LaAl₂C₂ [P3̄m1] was studied in GGA-PBEsol, where its lowest optical phonon at the zone centre (negative if imaginary) equals 177.8 cm⁻¹, its resistivity from phonons at 300 K (in the basal plane) equals 12.41 μΩ cm, its resistivity from phonons at 300 K (along c) equals 146.3 μΩ cm, its electron-phonon coupling constant λ equals 0.322 and its electrons' mean free path at 300 K equals 9.386 nm.
Within Stillinger-Weber (force field), Cd4Zn3S6Se [R3m] is found to have a lowest optical phonon at the zone centre (negative if imaginary) of 35.13 cm⁻¹.
Rb₂VMnF₆ [Fm3̄m] was studied in r²SCAN, where its lowest optical phonon at the zone centre (negative if imaginary) equals 96.49 cm⁻¹.
Within GGA-PBEsol, K₅AuI₄ [C2/m] is found to have a lowest optical phonon at the zone centre (negative if imaginary) of 29.65 cm⁻¹.
defect chalcopyrite MnGa₂S₄ was studied in r²SCAN, where its lowest optical phonon at the zone centre (negative if imaginary) equals 105.8 cm⁻¹.
Sr₂AgMg [P4/mmm] was studied in MACE-MPA-0 (machine-learned potential), where its lowest optical phonon at the zone centre (negative if imaginary) equals 62.40 cm⁻¹.
Within r2SCAN+D3(BJ), Lu2IClBr4 [P1] (on the lattice of In2IClBr4) is found to have a lowest optical phonon at the zone centre (negative if imaginary) of 46.07 cm⁻¹.
RhGaBr₆ [C2] was studied in HSE06+D3, where its lowest optical phonon at the zone centre (negative if imaginary) equals 70.76 cm⁻¹.